Computed values

beta-Ga2O3 (C2/m), Li on Ga's site next to Ti on Ga's site, charge +1, spin 1, on the Ga site with 4 O at a mean 1.84 Å and the Ga site with 6 O at a mean 2.00 Å, about C1 symmetry, nucleus: Ga with 4 O at 1.82 to 1.89 Å, 1.89 Å from the atom with the most spin by hybrid DFT (HSE06) (remark: the sign means little, as η is near 1) => e²qQ/h for ⁶⁹Ga 24.0 MHz, EFG asymmetry parameter η 0.98
amorphous In-Ga-Zn-O (In:Ga:Zn = 2:3:1), O atom (bonded to 2 Ga and 1 Zn; 3.74 Å from the defect) at an O vacancy holding two H (charge +2; as one H on metal and a hydroxyl; the missing O was bonded to 1 In, 2 Ga and 1 Zn; nearest metals Ga at 1.8 Å, Ga at 2.3 Å, In at 2.4 Å, Zn at 2.8 Å and Ga at 3.4 Å) by HSE06 on r²SCAN geometries (remark: such values missed their lab check; a learned potential made the glass) => ¹⁷O quadrupolar coupling constant C_Q 4.71 MHz
bare monoclinic HfO2(001), surface Hf atom (bonded to 4 O, and to O of the adsorbate; 0.9 Å below the adsorbate-free surface's top heavy atom) beside reacted Si(OEt)4 (split into C6H15O3Si (on Hf and O) and C2H5O (on Hf)), coverage 0.95 per nm² by r²SCAN+rVV10 (remark: the surface is metastable, as it has a lower form; other products may be lower) => shortest Hf–O bond length 1.90 angstrom, d_max(Hf–O) 2.08 angstrom, surface–adsorbate Hf–O bond length 2.26 angstrom
non-crystalline In-Ga oxide of metal composition In:Ga = 1:5, O atom (bonded to 1 In and 2 Ga at 1.82 to 2.05 Å), no defects, quench #8 by LAK on r²SCAN geometries (remark: such values missed their lab check; a learned potential made the glass) => ¹⁷O quadrupolar coupling constant C_Q 4.15 MHz
hydroxylated α-cristobalite SiO2(101) with 4.9 single silanols per nm², reaction O-VCl3* + H2O + H2O → O-VCl2(OH)* + HCl + H2O (co-reactant's ligand exchange; following O-H* + VCl4 → O-VCl3* + HCl; the grafted V is bonded to one O and one OH of the surface), cell cross-section 1.63 nm² parallel to the surface by HSE06-D3(BJ)//r²SCAN+rVV10 with a ωB97M-V cluster correction (remark: not checked against measurements) => co-adsorption energy of the two molecules in the initial state, with negative values meaning binding -1.55 eV, energy change on going from the separated reactants to the separated products -0.01 eV, reaction energy from separated reactants to adsorbed products, before desorption -0.62 eV, desorption energy E_des of both volatile products 0.60 eV
transformation of Si(CH3)3(NHSiF3) plus H2O into Si(CH3)3(NH2) plus SiF3(OH) under aqueous conditions, 1 M undissociated species in pure water, implicit solvent only by ωB97M-V/C-PCM//B3LYP-D4 (remark: checked against only a few measurements) => Gibbs free energy change for the reaction at 25 °C -26.0 kJ/mol
(OH + H)/Ge(100)-(2×1) (one pair per dimer, all OH on one side of the row), surface O atom (bonded to H and Ge, and to In of the adsorbate; 1.1 Å below the adsorbate-free surface's top heavy atom) beside reacted InMe3 (split into C2H6In (on O) and CH3 (on Ge)), surface coverage 0.78 nm⁻² by PBEsol ΔSCF on r²SCAN+rVV10 geometries (remark: its lab check passed, but had no case like this; other products may be lower) => E_B(O 1s) (adsorbate-free surface E_vac = 0, calibrated to one experimental line) 535.59 eV
Ti3SiC2 (P63/mmc, no. 194), manganese interstitial migration by DFT (r2SCAN) => Bader charge on Mn at the saddle point -0.29 e, transition-state manganese magnetic moment 3.18 Bohr magnetons, transition-state relaxation volume 12.8 Å^3, shortest Mn–Si separation in the transition-state geometry 2.30 angstrom, shortest Mn–Ti separation in the transition-state geometry 2.68 angstrom
monoclinic ZrO2 (P21/c), Bi on Zr's site, charge 0, spin 1/2, about C1 symmetry, nucleus: O with 2 Zr at 2.05 to 2.14 Å and 1 Bi at 2.13 Å, 2.13 Å from the atom with the most spin by r²SCAN on HSE06 geometries (remark: this charge is never the stable one; in a test radical the isotropic part was over 25% off the all-electron value) => ¹⁷O A_iso -47.2 MHz, anisotropic part b of the ¹⁷O hyperfine interaction (A∥ = a_iso + 2b) -17.4 MHz
β-Si3N4(0001) surface with 6.0 Cl atoms and 6.0 NH groups per nm², etch step (*N)2(*NH)SiCl + HF(g) + HF(g) → (*N)(*NH)SiClF + *NH + HF(g) (HF breaking the Si-N back bond (to *N), with a second HF as the proton's relay), computational cell spanning 1.50 nm² in the surface plane by r²SCAN+rVV10 (remark: one edge is a state of the slab's back) => vacuum-aligned HOMO level of the starting slab -6.42 eV, E_LUMO − E_vac of the slab before reaction -1.85 eV, vacuum-aligned highest occupied level of the product slab, free of gaseous products -6.52 eV, E_LUMO − E_vac of the slab (after the step, any gaseous product desorbed) -1.93 eV
AlH2F on the mixed aluminum/ruthenium-terminated RuAl (110) surface by rev-vdW-DF2 (remark: this method missed its lab check on binding energies) => harmonic Gibbs free energy of adsorption at 10 Pa and 200 °C -2.57 eV, harmonic Gibbs free energy of adsorption at 10 Pa and 300 °C -2.33 eV, harmonic Gibbs free energy of adsorption at 10 Pa and 400 °C -2.09 eV
porous OSG (SiCOH) with CH3/Si = 2/3 (Si27C18O45H54 cell), reaction Si-CH3 + HBr → Si-Br + CH4 of one molecule with one Si-CH3 bond, at a typical Si–C linkage of 1.84 Å, target Si bonded to 3 O and 1 C, leaving C to 3 H and 1 Si, with Si–C–X angles of 110°, 111° and 112° by PBE0-D3(BJ) on r²SCAN+rVV10 geometries (remark: not checked against measurements; the glass is a bond-switching model) => E(pre-reaction complex) − E(empty glass) − E(free molecule) -0.41 eV
all-amorphous HfO2-on-In2O3 stack, O atom (bonded to 3 In at 2.03 to 2.16 Å; 3.0 Å from the defect's centre; 4.2 Å into the amorphous In2O3 from the interface) at an O vacancy (charge 0; 1.3 Å into the amorphous In2O3 from the interface) in a stack by PBEsol ΔSCF on HSE06 geometries (remark: atoms' shifts narrowly missed their lab check; one small model of the interface) => oxygen 1s binding energy minus its average over the interior of the amorphous In2O3 lacking the defect -0.65 eV, O 1s core-level shift in the initial-state approximation, relative to the average for atoms inside the amorphous In2O3 in the absence of the defect -0.50 eV, O 1s binding energy shift arising from final-state effects, relative to the average line inside the amorphous In2O3 in the absence of the defect -0.15 eV
amorphous In-Ga-Zn-O (In:Ga:Zn = 2:1:3), O atom (bonded to 3 In and 1 Ga; 2.84 Å from the defect) at an O vacancy holding two H (charge 0; as two H on metals; the missing O was bonded to 1 Ga and 3 Zn; nearest metals Zn at 1.9 Å, Zn at 2.0 Å, Zn at 2.5 Å, Ga at 3.2 Å and Zn at 3.3 Å) by DFT (r2SCAN) (remark: not checked against measurements; a learned potential made the glass; with the core hole its sign may differ) => initial-state O 1s core-level binding energy shift relative to the O average in the defect-free film 0.15 eV, initial-state contribution to the O 1s binding energy shift, referenced to the same atom with no defect present 0.00 eV
B4 ZnO, complex formed by a substitutional tin impurity at the zinc site and a substitutional silver impurity at the zinc site, charge +2, spin 1/2, about C1 symmetry, nucleus: Sn with 5 O at 1.96 to 2.15 Å, part of the defect, 3.24 Å from the atom with the most spin by r²SCAN on HSE06 geometries => site spin magnetisation (Voronoi-cell integration) -0.001 electrons
non-crystalline In-Zn oxide of metal composition In:Zn = 2:1, O atom (bonded to 2 In and 2 Zn; 3.52 Å from the defect) at an O vacancy holding one H (charge +1; as H on metal; the missing O was bonded to 3 In and 1 Zn; nearest metals In at 2.0 Å, Zn at 2.2 Å, In at 2.2 Å, In at 2.7 Å and Zn at 3.3 Å) by DFT (r2SCAN) (remark: such values missed their lab check; a learned potential made the glass) => ¹⁷O quadrupolar coupling constant C_Q -0.59 MHz, EFG asymmetry parameter η 0.85
all-amorphous HfO2-on-Al2O3 stack, Al atom (bonded to 5 O at 1.80 to 2.00 Å; 2.6 Å from the defect's centre; 3.3 Å into the amorphous Al2O3 from the interface) at an O vacancy (charge +2; 3.1 Å into the amorphous Al2O3 from the interface) in a stack by HSE06 ΔSCF (remark: atoms' shifts narrowly missed their lab check; one small model of the interface; atoms move off their sites; the defect has rebonded away from its first site; the frozen core made Al's shifts 12% off in test molecules) => aluminum 2p binding energy minus its average over the interior of the amorphous Al2O3 lacking the defect 1.19 eV
NH2NH adsorbed on Ru(0001) precovered with 1.9 (MeCp) per nm², 1.59 nm² cell by optB88-vdW//rev-vdW-DF2 (remark: the same calculation in rev-vdW-DF2 missed its lab check on clean surfaces; the clean surface's cell may differ in width) => E_ads − E_ads(clean surface), positive if weaker 0.39 eV
SiBr3 adsorbed on Mo/Si-terminated tetragonal MoSi2(110) by RPBE//rev-vdW-DF2 (remark: the same calculation in rev-vdW-DF2 missed its lab check) => reaction energy to form it from the gases HBr, SiH4 and H2 -3.00 eV
luzonite-type AlGa3As4, interstitial molybdenum, ordered phase of the alloy by DFT (r2SCAN) (remark: the spin is unsure; a lower state may be missing) => N_unpaired (q = +2) 2, N_unpaired (q = +1) 1, N_unpaired (q = 0) 0.0, Mo local moment for q = +2 (PAW sphere) 1.42 Bohr magnetons, Mo local moment for q = +1 (PAW sphere) 0.72 Bohr magnetons
Y (P63/mmc, no. 194), cleavage along the (10-10) plane, interlayer spacing 2.13 Å at the cleavage plane by DFT (r2SCAN) (remark: not checked against measurements; a lower, probably false magnetic state was set aside) => work of cleavage into two relaxed (1×1) surfaces 2.08 J/m^2, rigid W_sep (both faces together, unrelaxed) 2.15 J/m^2, maximum traction under rigid separation 9.05 GPa, critical opening δ_c at peak cohesive stress 1.05 angstrom, rigid decohesion energy per bond crossing the cleavage plane 0.47 eV
H-Si(110) surface with each top Si atom singly terminated, etch step (*Si)(*SiH)2Si(CH3) + HF(g) → (*Si)(*SiH)SiF(CH3) + *SiH2 (HF breaking the Si-Si chain bond), computational cell spanning 1.25 nm² in the surface plane by r²SCAN+rVV10 => new Si-F bond length in the product 1.64 angstrom, new Si-H bond length in the product 1.50 angstrom
bare TiN(111), ending in Ti, recoil ejection of N from the surface, single trajectory, N bonded to 6 Ti atoms of the slab and 1.14 Å lower than the highest atom, given 9.892 eV of kinetic energy along the outward normal, 0.93 nm² supercell, T = 0 K by r²SCAN molecular dynamics => mag. moment on the N (atomic spheres, 4.73 fs) 0.01 Bohr magnetons, mag. moment on the N (atomic spheres, 10.02 fs) 0.02 Bohr magnetons, mag. moment on the N (atomic spheres, 14.6 fs) 0.02 Bohr magnetons, mag. moment on the N (atomic spheres, 19.8 fs) 0.01 Bohr magnetons, mag. moment on the N (atomic spheres, 24.27 fs) 0.03 Bohr magnetons, mag. moment on the N (atomic spheres, 30.63 fs) 0.79 Bohr magnetons
O vacancy near the interface between amorphous Al2O3 and monolayer MoS2, Al2O3 on top, 3-coordinated site (all Al) in amorphous Al2O3, 2.8 Å away from interface 2 by r²SCAN+rVV10 (remark: one site in one model; one charge is only metastable; a nearby site is lower; a lower state of another sort isn't counted; includes a wider rearrangement of the stack; a lower structure may be missing; the same calculation in HSE06 missed its lab check) => ε(+2/+1) − E_VBM (monolayer MoS2) 1.90 eV